DFT results

| Compound | Space group | Case | Functional | Remark | Relaxed work of separation (both faces together) [J/m²] |
|---|---|---|---|---|---|
| Ir | Fm-3m, cubic | cleavage along a (111) plane doped with As at Ir sites, As areal density 3.91 nm⁻², i.e. 1 per 4 in-plane primitive cells, uncharged cell, interlayer spacing 2.22 Å at the cut | r2SCAN+rVV10 on r2SCAN geometries | not checked against measurements | 4.74 |